First-principles data

compound & symmetry & system & theory & remark & mean phonon-defect scattering rate from the force-constant change alone (2 THz) [ns⁻¹] & mean phonon-defect scattering rate from the force-constant change alone (3 THz) [ns⁻¹] & mean phonon-defect scattering rate from the force-constant change alone (4 THz) [ns⁻¹] & mean phonon-defect scattering rate from the force-constant change alone (6 THz) [ns⁻¹] & mean phonon-defect scattering rate from the force-constant change alone (8 THz) [ns⁻¹] & mean phonon-defect scattering rate from the force-constant change alone (12 THz) [ns⁻¹] \\
\hline
3C-SiC & F-43m & Zn on C's site, charge +1, 3 unpaired electrons, no free-carrier scattering, 1e20 defects/cm³ & HSE06 (partly with r2SCAN force constants) + T-matrix and Boltzmann transport & the same calculation in r2SCAN missed its lab check on dopants that give free carriers; the defect's scattering is probably a little low; leaves out scattering by the defect's spin or reorientation; from a small supercell, whose images affect the defect strongly & 0.20 & 1.2 & 5.6 & 260 & 140 & 110 \\